Niobium in an interstitial position in diamond cubic Si (charge +1, spin 1, about C3v symmetry, nucleus: Si with 4 Si at 2.33 to 2.44 Å and 1 Nb at 2.49 Å, 2.49 Å from the atom with the most spin, mean of 3 alike) was studied in HSE06 (remark: sensitive to the k-mesh; the isotropic part lacks core polarization), where its ²⁹Si Fermi contact term equals 16.1 MHz and its anisotropic HF interaction constant b for ²⁹Si (defined by A∥ = a + 2b) equals 0.81 MHz.